Q: What does TM give for AuPd₂V [P4/mmm, #123] (uniaxial strain ∥ [100]: +1.5%, transverse dimensions constant)?
A: The average DOS within approximately ±0.2 eV of the Fermi level is 0.880 states/eV per atom, the average Fermi velocity is 4.073 10⁵ m/s, the energy difference ΔE with respect to the unstrained lattice is 3.457 meV/atom and the tension-positive uniaxial stress is 4.516 GPa.

Q: What does HSE06 give for Ir₃BaB₂ [P6/mmm, #191]?
A: The average DOS within approximately ±0.2 eV of the Fermi level is 0.144 states/eV per atom.

Q: What does LDA give for AlGa₂ZnIr₂Ti₃ [Amm2, #38]?
A: The average DOS within approximately ±0.2 eV of the Fermi level is 0.741 states/eV per atom.

Task: estimate the LDA result for PbIr₂Sc [Fm-3m, #225].
Answer: average DOS within approximately ±0.2 eV of the Fermi level 1.182 states/eV per atom, average Fermi velocity 2.149 10⁵ m/s, spin polarisation near the Fermi level -0.25 % and maximum site-projected spin moment 0.175 μ_B

Task: estimate the optPBE-vdW result for hexagonal WC [P-6m2].
Answer: average DOS within approximately ±0.2 eV of the Fermi level 0.148 states/eV per atom

Task: estimate the PBEsol result for Si₃C [P-4m2, #115] ((001) biaxial strain, ε_∥ = +1.6%, ε_⊥ = 0).
Answer: average DOS within approximately ±0.2 eV of the Fermi level 0.129 states/eV per atom, Drude ħω_p (rms average over x, y and z) 1.728 eV, ab-plane unscreened plasma frequency 1.894 eV, direction-averaged resistivity scaling figure of merit (ρ_0λ) 78.05 10⁻¹⁶ Ω m², ρ_0λ within the basal plane 66.01 10⁻¹⁶ Ω m² and ρ_0λ along c 122.9 10⁻¹⁶ Ω m²

Task: estimate the HISS result for AlCu₂Pt [Pmm2, #25].
Answer: average DOS within approximately ±0.2 eV of the Fermi level 0.252 states/eV per atom and average Fermi velocity 9.782 10⁵ m/s

Task: estimate the PBEsol+SOC result for ZnVSc₂N [P4/mmm, #123].
Answer: average DOS within approximately ±0.2 eV of the Fermi level 0.541 states/eV per atom, maximum site-projected spin moment 1.155 μ_B and max. abs. orbital moment on a single atom 0.020 μ_B